DFT results

A Si dangling bond (backed by three Si, a centre of the Pb family) near the interface of SiO2/Si(001) (model 4) (1.3 Å deep in Si, measured from interface 1) was studied in r²SCAN (remark: one site in one model; the same calculation in HSE06 failed its lab check), where its E(0/-1) − EV, with EV of Si equals 0.73 eV.